Simulation summary

r²SCAN predicts that V2Nb5 in R-3m has a theoretical band gap of 0.0 eV.